We ran LAK on r²SCAN geometries on an O atom (bonded to 2 In, 1 Ga and 1 Zn; 2.73 Å from the defect) at an O vacancy holding one H (charge -1; as H on metal; the missing O was bonded to 1 In, 2 Ga and 1 Zn; nearest metals Zn at 2.1 Å, In at 2.2 Å, Ga at 2.2 Å, Ga at 2.8 Å and Zn at 3.1 Å) in amorphous mixed oxide of indium, gallium and zinc in the atomic proportions 1:4:1 (remark: such values missed their lab check; a learned potential made the glass; it may ionize in a larger cell; metals trap two of the electrons, and in HSE06 such forms are almost never as stable as charge +1) and found that its C_Q (e²qQ/h) of ¹⁷O is -1.87 MHz.

When a surface O atom (bonded to 2 Cu, and to Si of the adsorbate; 0.3 Å above the adsorbate-free surface's top heavy atom) beside reacted SiH4 (split into SiH3 (on Cu and O) and H (on Cu)) on clean Cu₂O(111) (adsorption density 0.81 nm⁻²) is calculated with HSE06 ΔSCF on r²SCAN+rVV10 geometries (remark: its lab check passed, but had no case like this; another termination may be more stable; the surface is metastable, as it has a lower form; includes a rearrangement of the slab; other products may be lower), the E_B(O 1s) (adsorbate-free surface E_vac = 0, calibrated to one experimental line) is 536.17 eV and the ΔE_B(O 1s) relative to the substrate line is 0.50 eV.

When the point defect Tiᵢ in rutile GeO₂ (μ_i = μ_i(pure element) for every species) is calculated with r²SCAN with HSE06 band edges (remark: a lower state may be missing; an unsure finite-size correction; not checked against measurements), the defect formation energy at mid-gap is -1.62 eV and the energetically most favorable charge state, Fermi level halfway between VBM and CBM is 4 e.

We ran PBEsol ΔSCF on r²SCAN geometries on F on S's site next to O on S's site in 2H-MoS2 (P63/mmc) (2H polytype, at the measured lattice, charge -1, atom: F with 2 Mo at 2.14 Å and 1 O at 2.55 Å, part of the defect) (remark: such values missed their lab check, which had only other elements) and found that its F 1s core-level binding energy shift relative to substitutional F on the S site in charge state -1 is 0.38 eV.

When interstitial H close to the interface of HfO₂ on the Ga-terminated (001) surface of GaAs (2.5 Å into the GaAs from interface 2, the lower cation-terminated (001) face of GaAs against HfO2, bonded to 1 As at charge +1, bonded to 1 Ga at charge -1) is calculated with HSE06 hybrid DFT (remark: one site in one model; a metastable level; this method missed its lab check; includes rebonding), the vertical trap level above E_V of GaAs, charge state +1 → 0 is 1.67 eV, the lattice relaxation energy following the vertical +1 → 0 transition is 0.48 eV, the vertical trap level above E_V of GaAs, charge state 0 → +1 is 0.39 eV, the lattice relaxation energy following the vertical 0 → +1 transition is 0.81 eV and the ΔQ (+1/0) is 5.7 amu^½ Å.

We ran r²SCAN+rVV10 on the band of the rock of CH2 bonded to C and Si (mixed with the rock of CH3 bonded to C; rock of CH2 bonded to two C; the higher in wavenumber of 2 such; one mode per cell) at the reacting site after the step O-H* + Si(nPr)Cl3 → O-Si(nPr)Cl2* + HCl on hydroxyl-terminated α-Al₂O₃(0001) (15.3 μ-OH/nm²) (slab model with a cell area of 1.4 nm²) (remark: the product may have lower forms) and found that its share of the assigned vibration in the band is 27 %.

We ran rev-vdW-DF2 on the band of the symmetric B-Cl stretch of Cl bonded to B (mixed with the Si-B stretch of B bonded to two Cl and Si; the higher in wavenumber of 2 such; one mode per cell) at the reacting site after the step BCl3(g) → BCl2* + Cl* (at two bonded surface atoms (bare Si and bare Si)) on otherwise H-passivated (110) surface of Si (slab model with a cell area of 1.3 nm²) (remark: not checked against measurements; the product may have lower forms) and found that its absolute IR intensity A per cell (E-field perpendicular to the surface) is 49 km/mol.

When the gas-phase abstraction Sc(MeCp)3 + CH3 → Sc(cyclo[C(CH2)CHCHCHCH])(MeCp)2 + CH4 is calculated with ωB97X-D3(BJ), the Hirshfeld charge q(Sc) in the first product is 0.38 e, the distance between the newly bonded C and H atoms in the second product is 1.10 Å, the Mayer bond order of the new C-H bond in the second product is 1.00 and the q_Hirshfeld(C) in product 2 is -0.17 e.